Calculated properties

crystal; space group; case; method; remark; result
tetragonal strontium aluminum niobate; P4/mmm, #123; -; DFT-LDA; -; calculated minimum direct band gap 1.028 eV
orthorhombic Pb₂HfTiO₆; Amm2, #38; -; GGA-PBE; -; "density 8.793 g/cm3; mean nearest-neighbour (NN) spacing 2.046 angstrom; a-axis lattice constant 4.045 angstrom; lattice constant c 8.553 angstrom"
alpha-copper indium selenide; -; +1.5% biaxial strain parallel to (001), zero out-of-plane strain; GGA-PBEsol; -; "mean nearest-neighbour (NN) spacing 2.475 angstrom; shortest Se–neighbor distance in the first coordination shell 2.419 angstrom; largest Se–ligand distance in the first coordination shell 2.642 angstrom"
monoclinic Au₃AlGa₂S₃Se₃; Cm, #8; -; rVV10; -; density of states within about 0.4 eV of the Fermi energy 0.241 states/eV per atom
In3Cu5O4; P2; -; vdW-DF-cx; doubtful: it includes the strain energy of another functional's geometry; heat of formation -0.5 eV per atom
trigonal TiTaWCo₉; P3m1, #156; -; PET-OMat-S (machine-learned potential); -; "polycrystalline shear modulus in the Voigt-Reuss-Hill approximation 121.4 GPa; E_Hill 307.2 GPa; elastic constant C11 412.6 GPa; elastic constant C12 137.8 GPa; elastic constant C13 105.8 GPa; elastic constant C33 439.6 GPa"
tetragonal FePtPd₃Ni₃; P4̄m2, #115; -; LDA (VWN); -; magnetization M 0.8 Bohr magnetons per atom
Sb2Te2Se; -; sheet; GGA-PBEsol; -; "a-axis lattice constant 4.161 angstrom; b 9.647 angstrom; mean nearest-neighbour (NN) spacing 2.815 angstrom; distance between the outermost atomic planes 6.613 angstrom; shortest Se–neighbor distance in the first coordination shell 2.625 angstrom; largest Se–ligand distance in the first coordination shell 3.113 angstrom"